DFT results

We ran r²SCAN on monoclinic BaGd₇Sc₈O₁₅F in Cm, No. 8 and found that its density is 5.36 g/cm³, its energy above competing phases is 152 meV/atom and its cohesive energy is 6.34 eV/atom.